Computed values

r²SCAN predicts that ClI2Li3 (#44) (under biaxial strain of -0.75% in the (001) plane) has a static ε_r of 5.0.
r²SCAN predicts that Ga2Na2O2SSe (#6) (+2% biaxial (001) strain at constant perpendicular cell length) has a static ε_r of 7.2.
SG4 gives delafossite AgAlO2 (#166) (+4.5% [0001]/[11-20] shear strain) a static ε_r of 10.9.
GGA-PBEsol gives Al4As4BSb (#44) (P = 6 GPa) (remark: doubtful) a static ε_r of 11.8.
r²SCAN predicts that Al2GeO5 (#63) has a static ε_r of 11.7.
r²SCAN gives GaGeKS4 (#82) (using the KGaSnS4 cell parameters) a static ε_r of 7.9.
GGA-PBEsol predicts that AlInMgSe4 (#74) (remark: doubtful) has a static ε_r of 13.2.
r²SCAN predicts that CaI4Tl2 (#12) (P = 3 GPa) has a static ε_r of 13.3.
r²SCAN predicts that N6Zn (#5) (ε_[100] = +3%, uniaxial) has a static ε_r of 5.0.
r²SCAN predicts that CaClO2Sb (#11) has a static ε_r of 12.4.
r²SCAN gives KTe (#55) (under biaxial strain of -0.8% in the (001) plane) (remark: doubtful) a static ε_r of 11.7.
GGA-PBEsol gives MgCdZn2S4 (I-42m) a static ε_r of 8.6.
DFT-LDA gives Ca3O5Si (#215) (using the Ca3GeO5 cell parameters) a static ε_r of 13.0.
GGA-PBEsol predicts that NaSSeY (#65) has a static ε_r of 27.6.
r²SCAN gives HI2K (#140) a static ε_r of 9.8.
r²SCAN gives low-cristobalite GaO4P a static ε_r of 4.7. In experiments on GaO4P (P3121), the static permittivity is 6.6 (along c, constant stress).